Computed values

Within HSE, a substitutional Pb impurity at the In site (Pb_In) in amorphous In0.1429Ga0.1429Zn0.1429O0.5714 (remark: this method missed its lab check; a learned potential made the glass) is found to have a std. dev. over sites, vertical level vs. VBM, 0 → +1 of 0.33 eV and a std. dev. over sites, vertical level vs. VBM, -1 → 0 of 0.29 eV.
A substitutional iridium impurity at the aluminum site in Al₂₅Hf₁₂.₅O₆₂.₅ glass was studied in HSE (remark: this method missed its lab check; a learned potential made the glass), where its std. dev. over sites, vertical level vs. VBM, +2 → +1 equals 0.30 eV, its std. dev. over sites, vertical level vs. VBM, +1 → +2 equals 0.36 eV, its std. dev. over sites, vertical level vs. VBM, +1 → 0 equals 0.25 eV, its std. dev. over sites, vertical level vs. VBM, 0 → +1 equals 0.20 eV, its std. dev. over sites, vertical level vs. VBM, 0 → -1 equals 0.78 eV and its std. dev. over sites, vertical level vs. VBM, -1 → 0 equals 0.17 eV.